Calculated properties

one Hf atom filling a single Ti vacancy 3.1 Å beneath the Si/Ti-terminated (210) facet of TiSi, axes b < c < a by BEEF-vdW on rescaled rev-vdW-DF2 geometries (remark: the same calculation in rev-vdW-DF2 missed its lab check on pure metals) => substitution energy (Hf taken from solid Hf, Ti returned to solid Ti) 0.01 eV, segregation energy (from the like site 5.1 Å deep, negative if this site is favored) -0.09 eV
Si-terminated NbSi2(10-12) surface with one Si atom at 4.1 Å depth replaced by Ir by r2SCAN+rVV10 on rescaled rev-vdW-DF2 geometries (remark: the same calculation in rev-vdW-DF2 missed its lab check on pure metals) => substitution energy (Ir taken from solid Ir, Si returned to solid Si) 1.54 eV
Ni_Ta substitutional defect in amorphous Ni50Ta50, mean of the per-site values by RPBE on r2SCAN geometries (remark: not checked against measurements; a learned potential made the glass; only 2 sites gave a value) => substitution energy (against bulk Ni and bulk Ta) -0.31 eV
Mo in place of one Si atom 0.5 Å below the Si/Ti-terminated C54-TiSi2(131) surface, axes a < b < c by RPBE on rescaled rev-vdW-DF2 geometries (remark: the same calculation in rev-vdW-DF2 missed its lab check on pure metals) => substitution energy (Mo taken from solid Mo, Si returned to solid Si) 0.75 eV, segregation energy (from the like site 4.6 Å deep, negative if this site is favored) -0.90 eV
substitutional Zn replacing one Ti atom at a depth of 4.2 Å beneath the TiN(100) surface by BEEF-vdW on rescaled rev-vdW-DF2 geometries (remark: the same calculation in rev-vdW-DF2 missed its lab check on pure metals) => substitution energy (Zn taken from solid Zn, Ti returned to solid Ti) 3.99 eV
V on Nb's site in amorphous NbN, mean over sites by PBEsol on r2SCAN geometries (remark: not checked against measurements; a learned potential made the glass) => substitution energy (against bulk V and bulk Nb) 0.37 eV
stepped Mo(321) with one Mo atom at a depth of 4.0 Å replaced by Rh by r2SCAN+rVV10 on rescaled rev-vdW-DF2 geometries (remark: the same calculation in rev-vdW-DF2 missed its lab check on pure metals) => substitution energy (Rh taken from solid Rh, Mo returned to solid Mo) 0.53 eV
substitutional Ag at the Mo site 1.2 Å below the Si-terminated (10-11) surface of hexagonal MoSi2, Ag moves off-site on relaxation by RPBE on rescaled rev-vdW-DF2 geometries (remark: the same calculation in rev-vdW-DF2 missed its lab check on pure metals) => substitution energy (Ag taken from solid Ag, Mo returned to solid Mo) 1.85 eV, segregation energy (from the like site 4.6 Å deep, negative if this site is favored) -1.60 eV
Ta on W's site in amorphous W36Si14N50, mean over sites by DFT (r2SCAN) (remark: not checked against measurements; a learned potential made the glass) => substitution energy (against bulk Ta and bulk W) -1.32 eV
Li_Ta substitutional defect in amorphous Ni50Ta50, mean of the per-site values by RPBE on r2SCAN geometries (remark: not checked against measurements; a learned potential made the glass; only 2 sites gave a value) => substitution energy (against bulk Li and bulk Ta) 0.56 eV
Ni_W substitutional defect in amorphous Ni55W45, mean of the per-site values by RPBE on r2SCAN geometries (remark: not checked against measurements; a learned potential made the glass; only 1 site gave a value) => substitution energy (against bulk Ni and bulk W) 0.26 eV
stepped Ir(211) with one Ir atom at a depth of 2.2 Å replaced by Nb by r2SCAN+rVV10 on rescaled rev-vdW-DF2 geometries (remark: the same calculation in rev-vdW-DF2 missed its lab check on pure metals) => substitution energy (Nb taken from solid Nb, Ir returned to solid Ir) -2.48 eV, segregation energy (from the like site 4.6 Å deep, negative if this site is favored) -0.50 eV
Zn on W's site in amorphous WSi2, mean over sites by RPBE on r2SCAN geometries (remark: not checked against measurements; a learned potential made the glass) => substitution energy (against bulk Zn and bulk W) 1.40 eV
H_Si defect 4.2 Å beneath the Si-terminated MnP-type RhSi(011) surface, cell axes b < a < c, H displaced to one side of the vacancy, counting the cost of forming it by rev-vdW-DF2 (remark: this method missed its lab check on pure metals) => substitution energy (H taken from gaseous ½ H2, Si returned to solid Si) 2.58 eV
Pt(111) with one Pt atom 4.6 Å below the surface replaced by Ir by rev-vdW-DF2 (remark: this method missed its lab check on pure metals) => substitution energy (Ir taken from solid Ir, Pt returned to solid Pt) 0.20 eV
Sb on Ru's site in amorphous Ru50Zr50, mean over sites by RPBE on r2SCAN geometries (remark: not checked against measurements; a learned potential made the glass) => substitution energy (against bulk Sb and bulk Ru) -0.32 eV